DFT results

Within rev-vdW-DF2, CH3CH2CH3 adsorbed on RhSi(011) (MnP type, b < a < c setting) with Si termination is found to have a C-C bond length within the adsorbate of 1.52 Å.

gaseous TiF3Cl (name: chlorotrifluorotitanium) was studied in binary-encounter-Bethe (BEB) theory on Hartree-Fock orbitals with an ωB97M-V threshold (remark: not checked against measurements; Hartree-Fock's electronic state may differ from DFT's), where its peak total electron-impact ionization cross section equals 8.16 Å² and its electron energy at the peak of the ionization cross section equals 102 eV.

Within a mean-field microkinetic model on RPBE//rev-vdW-DF2 (worse than guessing on published processes), thermal ALD, film: TaSi2, starting surface: TaSi2(10-12), Si-terminated, pulse sequence: TaBr5, SiHCl3, H2 (doses: 10 Pa for 2 s then 100 Pa for 10 s then 100 Pa for 10 s, with 5 s purges) (remark: this model missed its lab check; some by-products' volatility is assumed; saturation is unsure, as dense layers rebuild the surface; no growth of TaSi2; that may be false, as this functional puts deposition too far uphill; not yet steady) is found to have a net Si growth per cycle (300 °C) of 0.012 atoms/nm² and a net Ta growth per cycle (300 °C) of 0.027 atoms/nm².

the aqueous-phase reaction between CH3C(O)OOH and SiH2(GeH3)2 forming CH3COOH and SiH(OH)(GeH3)2 (1 M in pure H2O, no dissociation, no explicit solvent waters) was studied in ωB97M-V/SMD//B3LYP-D4 (remark: checked against only a few measurements), where its Gibbs energy of reaction at 25 °C equals -405.0 kJ/mol and its electronic energy of reaction equals -413.1 kJ/mol.

Within detailed balance with unit sticking on optB88-vdW//rev-vdW-DF2, CH3F on Al-terminated Al3Ta(110) (remark: the same calculation in rev-vdW-DF2 missed its lab check on binding energies) is found to have a log10 of the desorption rate constant in s⁻¹ (200 °C) of 11.8, a log10 of the desorption rate constant in s⁻¹ (300 °C) of 12.2 and a log10 of the desorption rate constant in s⁻¹ (400 °C) of 12.4.

Within PBEsol on HSE06 geometries, the V_{Al}–Si_{Al} complex in alpha-Al2O3 (R-3c) (charge 0, spin 1, about C1 symmetry, nucleus: Al with 6 O at 1.82 to 1.99 Å, 1.94 Å from the atom with the most spin) (remark: the isotropic part lacks core polarization) is found to have an isotropic ²⁷Al hyperfine coupling a of -8.83 MHz and an axial ²⁷Al hyperfine coupling b (A∥ = a + 2b) of 0.40 MHz.

Within ωB97M-V//ωB97X-D3(BJ), H atom loss from gas-phase CF3CHO⁻ to give CF3CO⁻ (parent molecule: trifluoroacetaldehyde) (remark: not checked against measurements) is found to have a dissociation energy at 0 K of 2.79 eV.

The etch step (*O)3Si(OH) + HF(g) + HF(g) → (*O)3SiF + HF(g) + H2O(g) (HF replacing OH, with a second HF as the proton's relay) on α-quartz SiO2(10-10) with 7.6 vicinal silanols per nm² (1.31 nm² cell) was studied in r2SCAN+rVV10, where its highest occupied level of the slab (before the step, relative to vacuum) equals -8.50 eV, its lowest unoccupied level of the slab (before the step, relative to vacuum) equals -2.06 eV, its highest occupied level of the slab (after the step, with any gaseous product gone, relative to vacuum) equals -8.35 eV and its lowest unoccupied level of the slab (after the step, with any gaseous product gone, relative to vacuum) equals -2.04 eV.

gaseous Ga(SH)⁻ (doublet, anion of: (sulfanyl)gallium) was studied in ωB97X-D3(BJ), where its zero-point energy equals 0.216 eV.

Within LAK on r2SCAN geometries, a Ga atom (neighbours O at 1.88, 1.95, 1.99 and 1.99 Å; H at 1.68 Å; nearest metal Ga at 2.80 Å; 1.68 Å from the defect) at an O vacancy holding one H (charge -1; as H on metal; the missing O was bonded to 1 In, 1 Ga and 2 Zn; nearest metals Ga at 1.9 Å, In at 2.2 Å, Zn at 2.2 Å, Zn at 2.7 Å and Zn at 3.6 Å) in InGaZnO4 quenched into the amorphous state at 270 K ps⁻¹ (remark: such values missed their lab check; a learned potential made the glass; it may ionize in a larger cell; metals trap two of the electrons, and in HSE06 such forms are almost never as stable as charge +1; the sign means little, as η is near 1) is found to have a quadrupole coupling C_Q of ⁷¹Ga of -7.8 MHz and a field-gradient asymmetry η of 0.95.

Within PBEsol, polar Pca2₁ Hf0.5Zr0.5O2 containing Be on 9.38% of cation sites together with compensating O-site vacancies on 4.69% of O sites (unstressed, disorder represented by a single Zr15Hf14Be3O61 quasirandom cell) is found to have a mean static permittivity (at fixed strain) of 22.6, a static permittivity along the long axis a (at fixed strain) of 21.1, a static permittivity along b (at fixed strain) of 22.9 and a static permittivity along the polar axis c (at fixed strain) of 23.9.

Within HSE06 at r2SCAN's lattice, the C_{O}–Al_{In} complex in cubic In2O3 (charge +4, C1 symmetry, local vibrational mode: the 3rd highest of 7 found about its light atoms) (remark: its lab check passed, but had no case like this; further local modes may be missing) is found to have a harmonic wavenumber of 828 cm-1.